First-principles data

Formula, Symmetry, Functional, Remark, Formation enthalpy [eV atom⁻¹]
Cu2Bi2O2SSe, No. 99, HSE06+D3(BJ), -, -0.8
La-Ti-Pt-Zn compound LaTiPt2Zn, No. 119, OFR2, doubtful: it includes the strain energy of another functional's geometry, -0.9
Rb2TlSbO4, Imm2, DFT-LDA, -, -1.4
MoAu8, I4/mmm, PET-OMat-S (machine-learned potential), -, 0.2
potassium cadmium arsenide K4CdAs2, No. 166, PET-OMat-S (machine-learned potential), -, -0.4
A15 Nb3Si, -, r2SCAN meta-GGA, -, -0.4
Pb3TeSe8, No. 166, rVV10, -, 0.0
Zn2CdSe2Te, Cmc21, PET-MAD-S 1.6 (machine-learned potential), -, -0.7
Au-Ag-Cu-In compound Au2AgCuIn2, No. 115, GGA-PBEsol, -, 0.0
RbIrSe2, P-3m1, r2SCAN meta-GGA, -, -0.7
Cs2Ba2AsSb, No. 99, PET-OMAD-S (machine-learned potential), -, -0.8
GaAl6N3As4, No. 160, r2SCAN+rVV10, doubtful: it includes the strain energy of another functional's geometry, -0.5
Pt-Zn compound Pt4Zn, No. 87, r2SCAN meta-GGA, -, -0.3
BaIn2O2, I41/amd, GGA-PBEsol, -, -1.1
TaCoRh, C2/m, PET-OMat-S (machine-learned potential), -, -0.4
niobium tungsten selenide NbWSe4, No. 8, DFT-LDA, -, -0.6